DFT results

According to r²SCAN on HSE06 geometries, Cd substituting for Sn (CdSn) in rutile stannic oxide (charge -1, spin 1/2, about C2h symmetry, nucleus: Sn with 6 O at 1.98 to 2.08 Å, 3.89 Å from the atom with the most spin, mean of 2 alike) (remark: the isotropic part lacks core polarization) has an isotropic component of the tin-119 hyperfine tensor of 32.1 MHz and an axial component b of the tin-119 hyperfine tensor (A∥ = A_iso + 2b) of -0.43 MHz.